First-principles data

formula	symmetry	case	method	remark	result
GaAs	F-43m	P on Ga's site at the Ga core of the 30° Shockley partial, Burgers vector 1/6⟨112⟩, line along ⟨110⟩, glide plane (111), core structure: glide set, with its core atoms paired along the line, one defect per 16.0 Å of line	r2SCAN meta-GGA	this method missed its lab check in Si; includes the potential of a charged line, which depends on the cell	binding energy to the dislocation (positive if they attract, charge +2) 1.63 eV; binding energy to the dislocation (positive if they attract, charge +1) 1.46 eV
hydroxyl-covered monoclinic HfO2(-111) with OH densities of 2.3 nm⁻² (terminal) and 2.3 nm⁻² (bridging)	-	Cl atom (bonded to Si) of intact adsorbed SiCl2, adsorbed at a surface density of 0.76 × 10¹⁴ per cm²	r²SCAN on r²SCAN+rVV10 geometries	at best metastable, as a reacted form is lower	Bader charge of Cl (ground state) -0.77 e; Bader charge of Cl (with the core hole, counting its charge) 0.01 e; adsorbate's gain of Bader electrons with the core hole (which overstates the charge transfer) 0.14
R3m γ-InSe with 6.25% Zn_In (Zn concentration 1.1×10²¹ cm⁻³)	-	bulk layered crystal, periodic neutral dopants, site beside 3 Se and 1 In (lower half of its layer, along z), undoped r2SCAN+rVV10 lattice, site symmetry 3m, no SOC	r²SCAN on r²SCAN+rVV10 geometries	not checked against measurements; another form is close in energy, and other methods may prefer it	number of free holes per dopant 1
gaseous Si(NEtMe)(OMe)2	-	name: (ethylmethylamido)dimethoxosilicon	binary-encounter-Bethe (BEB) theory on G0W0 levels//ωB97X-D3(BJ)	not checked against measurements	electron energy at the peak of the ionization cross section 76 eV
cubic InAl3As4	P-43m, #215	Fe_In center, ordered alloy	HSE06 hybrid DFT	this method missed its lab check on levels	zero phonon line (electron capture at charge 0) 1.46 eV; relaxation energy (electron capture at charge 0) 0.13 eV; mean phonon energy (electron capture at charge 0) 38 meV; lower bound on the Huang Rhys factor (electron capture at charge 0) 3.4; classical barrier to nonradiative capture (electron capture at charge 0) 3.44 eV; emission peak if radiative (electron capture at charge 0) 1.33 eV
the aqueous cleavage of the Si-O bond of Si(OH)3-OTi(OH)3 (a cluster model of a silicate of Ti) by HF2⁻	-	3 further explicit waters, etchant at 1 mol/L, associative path	r²SCAN-D4/SMD//B3LYP-D4	this method missed its lab check; the metal has fewer neighbors than in many solids, so may react far more easily than its film; the metal may hold too few waters; forms with a further bridge, which can be much lower, were left out	Gibbs energy barrier at 25 °C (largest rise from the reactants or any minimum reached first) 39.8 kJ/mol; log10 of the Eyring rate per bond in s⁻¹ (25 °C, 1 mol/L of etchant) 5.8
pristine (0001) facet of β-phase Si3N4	-	Al atom (bonded to 3 N of the surface) of reacted AlEt3 (split into Al (on N) and 3 × C2H5 (on Si)), adsorbed at a surface density of 0.67 × 10¹⁴ per cm²	r²SCAN ΔSCF on r²SCAN+rVV10 geometries	not checked against measurements; the surface is metastable, as it has a lower form; other products may be lower	core-level Al 2p3/2 binding-energy shift (relative to Al bonded to 3 C in gaseous AlEt3) 1.38 eV; initial-state part of the Al 2p3/2 shift (relative to Al bonded to 3 C in gaseous AlEt3) 2.89 eV; final-state (screening) part of the Al 2p3/2 shift (relative to Al bonded to 3 C in gaseous AlEt3) -1.51 eV
gaseous Co(Me-amd)(C2H5)	-	Me-amd: N,N'-dimethylacetamidinate	r²SCAN-D4//ωB97X-D3(BJ)	a ground state's spin is unsure	energy of the doublet relative to the quartet -6.4 kJ/mol